| compound | case | theory | remark | (+4/+3) charge-transition level measured from the valence-band top of bixbyite In2O3 [eV] |
|---|---|---|---|---|
| C substituting for O, with extra H, close to the interface of amorphous Al2O3 with bixbyite-type In2O3(001) | a-Al2O3 side of interface 1, d = 0.4 Å | HISS | one site in one model; a metastable level in HSE06; the defect moves or rebonds away from this site; includes a wider rearrangement of the stack; the same calculation in HSE06 missed its lab check | 2.50 |